| Crystal | Space group | System | Functional | Calculated E_gap [eV] | experimental value |
|---|---|---|---|---|---|
| rutile GeO2 | P42/mnm | (001) surface, 5.8 Å film | HSE06@PBE | 4.16 | bulk GeO2 (rutile, P42/mnm): band gap 4.68 eV |
| InAlO3 | #155 | - | HSE06 | 4.21 | - |